reaction cyclo[CH2CHCHCHCHCH]* → C6H6* + H* on Al/Ru-terminated RuAl(110) / harmonic transition-state theory on RPBE//rev-vdW-DF2 / 200 °C forward rate constant, log10(k/s⁻¹) 7.2 / 300 °C forward rate constant, log10(k/s⁻¹) 8.3 / 400 °C forward rate constant, log10(k/s⁻¹) 9.1 / log10 of the backward rate constant in site⁻¹ s⁻¹ at 300 °C and unit coverages 4.0
loss of one H atom from adsorbed CCCHCHO to the Ir(100) surface, leaving CCCHCO* and H* / harmonic transition-state theory on optB88-vdW//rev-vdW-DF2 (remark: the same calculation in rev-vdW-DF2 missed its lab check on barriers) / 200 °C forward rate constant, log10(k/s⁻¹) 8.3 / 300 °C forward rate constant, log10(k/s⁻¹) 9.3 / 400 °C forward rate constant, log10(k/s⁻¹) 9.9 / log10 of the backward rate constant in site⁻¹ s⁻¹ at 300 °C and unit coverages 5.5
reaction Si2H6* → 2 SiH3* on Si-terminated tetragonal MoSi2(112) precovered with 1.8 C6H6 per nm², 1.65 nm² cell / harmonic transition-state theory on r²SCAN+rVV10//rev-vdW-DF2 (remark: the same calculation in rev-vdW-DF2 missed its lab check on clean surfaces' barriers) / 200 °C forward rate constant, log10(k/s⁻¹) 0.3 / 300 °C forward rate constant, log10(k/s⁻¹) 2.2 / 400 °C forward rate constant, log10(k/s⁻¹) 3.6 / log₁₀ of the reaction probability per gas-surface collision at 300 °C, without blocking by the layer -8.9
H loss from cyclo[CH2CH2CH2CH2CH]* to the surface, giving cyclo[CH2CH2CH2CHCH]* + H*, on Rh(100) / harmonic transition-state theory on rev-vdW-DF2 (remark: this method missed its lab check on barriers) / 200 °C forward rate constant, log10(k/s⁻¹) 11.4 / 300 °C forward rate constant, log10(k/s⁻¹) 11.6 / 400 °C forward rate constant, log10(k/s⁻¹) 11.8 / log10 of the backward rate constant in site⁻¹ s⁻¹ at 300 °C and unit coverages 6.4
reaction Al(iPr-amd)(C2H5)2* → Al(iPr-amd)(C2H5)* + C2H5* on Al/Cu-terminated η2-CuAl(001) (axes b < c < a), iPr-amd: N,N'-diisopropylacetamidinate / harmonic transition-state theory on rev-vdW-DF2 (remark: this method missed its lab check on barriers; the barrier may be too low, as DFT didn't follow the whole path) / 200 °C forward rate constant, log10(k/s⁻¹) 11.9 / 300 °C forward rate constant, log10(k/s⁻¹) 12.3 / 400 °C forward rate constant, log10(k/s⁻¹) 12.5 / log10 of the backward rate constant in site⁻¹ s⁻¹ at 300 °C and unit coverages 1.1 / log10 of the reaction probability per gas-surface collision at 300 °C -0.2
the reaction HI* → H* + I* on Mo(110) precovered with 6.2 Br per nm², 1.12 nm² cell / harmonic transition-state theory on optB88-vdW//rev-vdW-DF2 (remark: the same calculation in rev-vdW-DF2 missed its lab check on clean surfaces' barriers; the saddle is mainly another motion than the bond's breaking) / 200 °C forward rate constant, log10(k/s⁻¹) 12.2 / 300 °C forward rate constant, log10(k/s⁻¹) 12.4 / 400 °C forward rate constant, log10(k/s⁻¹) 12.5 / log10 of the backward rate constant in site⁻¹ s⁻¹ at 300 °C and unit coverages -5.8
the reaction CH3CH2O* → CH3CHO* + H* on Ni(111) / harmonic transition-state theory on rev-vdW-DF2 (remark: this method missed its lab check on barriers) / 200 °C forward rate constant, log10(k/s⁻¹) 5.6 / 300 °C forward rate constant, log10(k/s⁻¹) 7.0 / 400 °C forward rate constant, log10(k/s⁻¹) 7.9 / log10 of the backward rate constant in site⁻¹ s⁻¹ at 300 °C and unit coverages 7.8
reaction Ru(dmpd)2* + O* → Ru(CH3C(CH)CHC(CH2)CH3)(dmpd)* + OH* on Ru(0001) precovered with 5.0 O per nm², 1.59 nm² cell, dmpd: 2,4-dimethylpentadienyl / harmonic transition-state theory on rev-vdW-DF2 (remark: this method missed its lab check on clean surfaces' barriers; may be too fast, as any rise to the separated fragments isn't counted) / log₁₀(k_1/s⁻¹), forward step, per site with θ = 1 for each adsorbed reactant, T = 200 °C 1.8 / log₁₀(k_1/s⁻¹), forward step, per site with θ = 1 for each adsorbed reactant, T = 300 °C 3.8 / log₁₀(k_1/s⁻¹), forward step, per site with θ = 1 for each adsorbed reactant, T = 400 °C 5.2
reaction Al(CH3CH(CH2)CH3)3* → Al(CH3CH(CH2)CH3)2* + CH3CH(CH2)CH3* on Al/Ni-terminated NiAl(110) precovered with 2.4 Me-amd per nm², 1.64 nm² cell, Me-amd: N,N'-dimethylacetamidinate / harmonic transition-state theory on rev-vdW-DF2 (remark: this method missed its lab check on clean surfaces' barriers; it may split as it lands; the layer rearranges into a higher form than its reference, and a lower one may exist; may be too fast, as any rise to the separated fragments isn't counted) / 200 °C forward rate constant, log10(k/s⁻¹) 0.9 / 300 °C forward rate constant, log10(k/s⁻¹) 2.4 / 400 °C forward rate constant, log10(k/s⁻¹) 3.4
SiHCl3* → SiHCl2* + Cl* step on Si-terminated NiSi2(111) at a CO precoverage of 7.8 nm⁻², 1.15 nm² cell / harmonic transition-state theory on optB88-vdW//rev-vdW-DF2 (remark: the same calculation in rev-vdW-DF2 missed its lab check on clean surfaces' barriers; the surface itself rearranges; the layer rearranges into a lower form than its reference; the layer has a lower arrangement that the search missed; counts from the reactant's rearranged layer; the top may be too high, as its layer is in a higher form than the reactant's; the layer is metastable; the barrier may be too low, as DFT didn't follow the whole path) / 200 °C forward rate constant, log10(k/s⁻¹) -11.9 / 300 °C forward rate constant, log10(k/s⁻¹) -7.5 / 400 °C forward rate constant, log10(k/s⁻¹) -4.5
the reaction CH2CC* → CHCC* + H* on Al/Cu-terminated θ-CuAl2(101) / harmonic transition-state theory on optB88-vdW//rev-vdW-DF2 (remark: the same calculation in rev-vdW-DF2 missed its lab check on barriers; the surface itself rearranges; the barrier may be far too high, as the path may not begin at the reactant's lowest pose) / 200 °C forward rate constant, log10(k/s⁻¹) -0.8 / 300 °C forward rate constant, log10(k/s⁻¹) 1.7 / 400 °C forward rate constant, log10(k/s⁻¹) 3.5 / log10 of the backward rate constant in site⁻¹ s⁻¹ at 300 °C and unit coverages 3.6
reaction Zr(CH3)F3* + H* → ZrF3* + CH4* on Al-terminated D023-ZrAl3(110) / harmonic transition-state theory on r²SCAN+rVV10//rev-vdW-DF2 (remark: the same calculation in rev-vdW-DF2 missed its lab check on barriers; the saddle is only one stage's, and another may be higher; DFT didn't follow the whole path) / log₁₀(k_1/s⁻¹), forward step, per site with θ = 1 for each adsorbed reactant, T = 200 °C 3.3 / log₁₀(k_1/s⁻¹), forward step, per site with θ = 1 for each adsorbed reactant, T = 300 °C 5.1 / log₁₀(k_1/s⁻¹), forward step, per site with θ = 1 for each adsorbed reactant, T = 400 °C 6.4 / log10 of the backward rate constant in site⁻¹ s⁻¹ at 300 °C and unit coverages 7.7
cyclo[CH(SiI3)CHCHCHCH](ad) → C5H5(ad) + SiI3(ad) reaction on the Si termination of HfSi(210) (unit cell with b < c < a) / harmonic transition-state theory on r²SCAN+rVV10//rev-vdW-DF2 (remark: the same calculation in rev-vdW-DF2 missed its lab check on barriers; it probably has a faster way to split; further bonds break past the saddle) / 200 °C forward rate constant, log10(k/s⁻¹) 7.4 / 300 °C forward rate constant, log10(k/s⁻¹) 8.5 / 400 °C forward rate constant, log10(k/s⁻¹) 9.3 / log10 of the reaction probability per gas-surface collision at 300 °C 0.0
TiBr4* → TiBr3* + Br* on Si-terminated C54-TiSi2(111) with 17.6 H/nm² preadsorbed, 1.36 nm² cell / harmonic transition-state theory on r²SCAN+rVV10//rev-vdW-DF2 (remark: the same calculation in rev-vdW-DF2 missed its lab check on clean surfaces' barriers; the surface itself rearranges; an adsorbed state may be short-lived; the layer has a lower arrangement that the search missed; the search may have missed a lower arrangement of the layer; may include a further rebuilding of the surface; may be too fast, as any rise to the separated fragments isn't counted) / 200 °C forward rate constant, log10(k/s⁻¹) 4.8 / 300 °C forward rate constant, log10(k/s⁻¹) 6.2 / 400 °C forward rate constant, log10(k/s⁻¹) 7.1
the reaction WOF4* → WOF3* + F* on Si-terminated tetragonal WSi2(112) precovered with 6.4 Cl per nm², 1.24 nm² cell / harmonic transition-state theory on r²SCAN+rVV10//rev-vdW-DF2 (remark: the same calculation in rev-vdW-DF2 missed its lab check on clean surfaces' barriers; the surface itself rearranges; the layer has a lower arrangement that the search missed; may include a further rebuilding of the surface; may be too fast, as any rise to the separated fragments isn't counted) / 200 °C forward rate constant, log10(k/s⁻¹) 3.8 / 300 °C forward rate constant, log10(k/s⁻¹) 5.3 / 400 °C forward rate constant, log10(k/s⁻¹) 6.3
reaction Ni(iPr-dad)2* → Ni(iPr-dad)* + iPr-dad* on Ni/Si-terminated NiSi(111) precovered with 1.3 N(CH3)2 per nm², 1.54 nm² cell, iPr-dad: 1,4-diisopropyl-1,4-diazabutadiene / harmonic transition-state theory on RPBE//rev-vdW-DF2 (remark: the barrier may be too high, as the path starts above the reactants' lowest state; DFT didn't follow the whole path; may be too fast, as any rise to the separated fragments isn't counted; the reactant is unbound in this method, so this means little) / 200 °C forward rate constant, log10(k/s⁻¹) -5.6 / 300 °C forward rate constant, log10(k/s⁻¹) -2.6 / 400 °C forward rate constant, log10(k/s⁻¹) -0.5